First-principles data

Compound & Symmetry & System & Theory & Theoretical widest gap near the Fermi level [eV] & Theoretical gap between filled and empty levels [eV] \\
\hline
ordered In$_{0.5}$Al$_{0.5}$As & P3m1, trigonal & Si substitutional on Al, 1 out of 9 & r2SCAN meta-GGA & 0.761 & 0.000 \\